First-principles data

HfO2 [Pca21], interstitial O, in its lowest form at each charge
functional: r²SCAN
remark: not checked against measurements
(2-/0) CTL above the VBM: 1.52 eV
pressure coefficient of ε(0/-2) − EV: 4 meV/GPa
d[EC − ε(0/-2)]/dP: 8 meV/GPa